When a palladium atom occupying a copper lattice site in ZnCuPt2 (space group P4/mmm, tetragonal) (1 out of 8) is calculated with r2SCAN, the electronic density of states near the Fermi level (within about 0.4 eV) is 0.549 states/eV per atom.

When a neutral vacant bismuth site (site 1 of 3) in Bi4RhLa2 (space group P-4m2, tetragonal) (periodic cell with 28 atoms) is calculated with HSE06, the electronic density of states near the Fermi level (within about 0.4 eV) is 0.500 states/eV per atom.

When an arsenic atom occupying a germanium lattice site (next to 3 Hf and 6 Ru) in RuHfGe (space group Cc, monoclinic) (1 out of 12) is calculated with HSE06, the electronic density of states near the Fermi level (within about 0.4 eV) is 0.227 states/eV per atom.

When TaSn2TiSe8 (space group P2/m, monoclinic) is calculated with r2SCAN+rVV10, the electronic density of states near the Fermi level (within about 0.4 eV) is 0.283 states/eV per atom.

We ran HSE06 on a neutral vacant copper site in Sn3CuAu2 (space group P312, trigonal) (periodic cell with 36 atoms) and found that its electronic density of states near the Fermi level (within about 0.4 eV) is 0.332 states/eV per atom.

We ran WC on a bismuth atom occupying a titanium lattice site in AuTi3H3 (space group Pm-3n, cubic) (1 out of 12) and found that its electronic density of states near the Fermi level (within about 0.4 eV) is 0.610 states/eV per atom.

We ran PBEsol on an aluminum atom occupying a silicon lattice site (site 1 of 2) in PdPtSi2 (space group P21/m, monoclinic) (-2% biaxial strain in the (100) plane (indexed on the ordered cell), 12.5% Al doping) and found that its electronic density of states near the Fermi level (within about 0.4 eV) is 0.216 states/eV per atom.

We ran r2SCAN+D3(BJ)-ATM on As substituting for Sn in A15 Mo3Sn (space group Pm-3n) (12.5% As) and found that its electronic density of states near the Fermi level (within about 0.4 eV) is 0.544 states/eV per atom.

We ran WC on AgAu2Y3CdMg2 (space group Amm2, orthorhombic) and found that its electronic density of states near the Fermi level (within about 0.4 eV) is 0.734 states/eV per atom.

When a neutral vacant hafnium site (13-fold site) in Hf3Co2Si4 (space group C2/m, monoclinic) (periodic cell with 27 atoms) is calculated with OFR2, the electronic density of states near the Fermi level (within about 0.4 eV) is 0.537 states/eV per atom.

When OsKOCl4 (space group P-1, triclinic) is calculated with LDA, the electronic density of states near the Fermi level (within about 0.4 eV) is 0.684 states/eV per atom and the largest single-site spin moment (m_max) is 0.000 Bohr magnetons.

We ran r2SCAN+SOC on Mo4Se6TeS (space group P1, triclinic) and found that its electronic density of states near the Fermi level (within about 0.4 eV) is 0.252 states/eV per atom.

We ran r2SCAN on Pd6ScSb (space group P4/mmm, tetragonal) and found that its electronic density of states near the Fermi level (within about 0.4 eV) is 0.405 states/eV per atom.

We ran HSE06 on ZnCaBa (space group P4/nmm, tetragonal) and found that its electronic density of states near the Fermi level (within about 0.4 eV) is 0.811 states/eV per atom.

When a ruthenium atom occupying a titanium lattice site in TiZrTe4 (space group P2/m, monoclinic) (1 out of 4) is calculated with rVV10, the electronic density of states near the Fermi level (within about 0.4 eV) is 0.453 states/eV per atom.

We ran r2SCAN on a neutral vacant germanium site (site 3 of 3) in Sn3Ge5 (space group Pmm2, orthorhombic) (periodic cell with 32 atoms) and found that its electronic density of states near the Fermi level (within about 0.4 eV) is 0.200 states/eV per atom.